Computed values

Be5Te3Se2 [I-4m2], I on Te's site, site 4f at 0 0.5 0.64 / r²SCAN with HSE06 band edges / (1+/1−) charge transition level above the VBM: 2.27 eV / (1+/1−) charge transition level below the CBM: 0.38 eV
orthorhombic Gd2TiO5 [Pnma], neutral Ti vacancy (VTi), titanium-rich environment / r2SCAN / formation energy without structural relaxation: 16.55 eV / change in net magnetic moment: 2 μ_B
Al2SbAs [I-42d], As vacancy / r²SCAN+rVV10 with HSE06 band edges / no. of unpaired e⁻ (charge +1): 0.00 / no. of unpaired e⁻ (charge 0): 1 / no. of unpaired e⁻ (charge -1): 0.00
La2PdGa10 [I4/mmm], (001) surface, ending in Ga over 2 Ga and Ga and, on the other side, ending in La over Ga / r2SCAN / average surface energy: 1.05 J m-2 / mean direction-averaged surface stress (tensile positive): 0.4 N/m